Simulation summary

HSE predicts that a normal Si–O bond near the SiO2/SiC interface on the polar faces of the 4H polytype (1.7 Å into the amorphous SiO2 from interface 1, the Si face, (0001), of 4H-SiC against SiO2, total charge 0, reaction: among the atoms of Si-O + HF, a step that breaks F-H and forms Si-F and O-H) (remark: one path at one site in one model; a more direct path may be much lower; not checked against measurements) has an ETS relative to neutral site + HF(g) of 1.67 eV. r²SCAN gives a regular Al-O bond near the interface of Al2O3 on 4H-SiC(0001) (1.3 Å into the amorphous Al2O3 from interface 1, the Si face, (0001), of 4H-SiC against Al2O3, total charge 0, reaction: among the atoms of Al-O + HF, a step that breaks O-H and forms O-H) (remark: one path at one site in one model; a more direct path may be much lower; not checked against measurements) an ETS relative to neutral site + HF(g) of 0.18 eV. RPBE predicts that a regular Al-O bond near the interface of Al2SiO5 on GaN(0001) (1.4 Å into the amorphous Al2SiO5 from interface 1, the Ga face, (0001), of GaN against Al2SiO5, total charge 0, reaction: among the atoms of Al-O + HF, a step that breaks O-H, O-Al, O-Al, Al-F, Al-O and Al-F and forms O-H, Al-O, Al-F and Al-O) (remark: one path at one site in one model; a more direct path may be much lower; an end point may not be fully relaxed; more than one step, with one saddle converged; not checked against measurements) has an ETS relative to neutral site + HF(g) of 2.08 eV.